Computed values

Q: What does TM give for AlMg₂ [P6₃/mmc]?
A: The DOS near EF (about ±0.2 eV) is 0.421 states/eV per atom.

Task: estimate the DFT (r2SCAN) result for SrMgAg5 [I-4m2] (-0.75% uniaxial strain along [001]).
Answer: DOS near EF (about ±0.2 eV) 0.366 states/eV per atom, E_strained − E_unstrained 0.320 meV/atom and uniaxial tensile stress (negative in compression) -0.703 GPa